PET-OMat-S (machine-learned potential) run on tetragonal CdCaGe (P4/nmm) finished: average volume per atom = 24.4 Å³/atom
PBEsol+SOC run on orthorhombic PbPtSeTe (Pmn21) finished: electronic density of states near the Fermi level (within about 0.2 eV) = 0.451 states/eV per atom